According to r²SCAN+rVV10 with HSE06 band edges, interstitial H in HgTe (P3221) (in the growth that favours it most) has a defect formation enthalpy with the Fermi energy at midgap of 1.46 eV.

According to r2SCAN meta-GGA, BaCu2Ga(10-11) (R-3m, rhombohedral) (terminated by half a layer of Ga, with Cu beneath) has a surface energy σ of 0.92 J m-2.

At the r²SCAN with HSE06 band edges level, Al on Mg's site in Ca4MgSi2N6 (Fddd) (in the growth that favours it most) shows a formation energy E_f of the defect with charge +1 for a Fermi level at the top of the valence band of -0.93 eV.

According to r2SCAN meta-GGA, an O vacancy paired with B substituting for Si (V(O)–B(Si)) in quartz (SiO2) (P3221, trigonal) has a (1+/0) donor level above the valence band of 3.67 eV and a (0/1−) acceptor level above the valence band of 4.47 eV.

According to r²SCAN+rVV10 with HSE06 band edges, La substituting for Ba (La(Ba)) in Ba3SnTeS4 (Cmcm, orthorhombic) (site 4c at 0 0.05 0.25) has a (1+/1−) transition level above the valence band of 1.77 eV and a (1+/1−) transition level below the conduction band of 0.98 eV.

According to PBE0, Al substituting for B (Al(B)) in hexagonal BN (remark: some electrons of Al_B(-2) may be the host's own) has a (0/2−) transition level above the valence band of 5.55 eV.

At the RPA+ on r²SCAN's orbitals level, diffusion of interstitial Cu in GeO2 (α-quartz, singly positive) (remark: this method missed its lab check) shows a migration energy along the [0 0 1] direction of 0.20 eV.

At the r²SCAN+rVV10 with HSE06 band edges level, F on Te's site in AgMg2InTe4 (I-42m) shows a zero-phonon line (ZPL) for hole capture at q = 0 of 1.10 eV, a Franck–Condon relaxation energy on hole trapping by the 0 charge state of 0.64 eV, a mean phonon energy ħω for hole capture at q = 0 of 12 meV, a lower bound on the electron–phonon coupling strength (Huang–Rhys S) for hole capture at defect charge 0 of 51.4, a ΔEb (classical, nonradiative hole capture, q = 0) of 0.08 eV and an emission peak energy for radiative hole capture in charge state 0 of 0.45 eV.

At the HSE06 hybrid DFT level, C on Si's site next to a vacancy of Si in zinc-blende SiGe (F-43m) (an ordered alloy) (remark: C_Si–v_Si(0) can rearrange into a lower defect; C_Si–v_Si can rearrange into a lower defect; C_Si(0) can rearrange into a lower defect) shows a binding energy (positive if bound) for neutral pair from neutral constituents of 0.19 eV.

At the r2SCAN meta-GGA level, CaSc4Rh5(001) (P4/mmm, tetragonal) (terminated by half a layer of Ca, with Rh beneath) shows a surface energy σ of 1.15 J m-2.

According to r²SCAN+rVV10, the (010) surface of Ba2LaAlSe5 (Cmc21) (ending in LaSe over Se, from the bulk band edges) has a CBM depth below vacuum of 3.22 eV.

According to r²SCAN with HSE06 band edges, an Au vacancy (V(Au)) in Au2O3 (Fdd2, orthorhombic) (remark: further charges may be stable) has a number of unpaired electrons in the +1 charge state of 2, a number of unpaired electrons in the 0 charge state of 1 and a number of unpaired electrons in the -2 charge state of 1.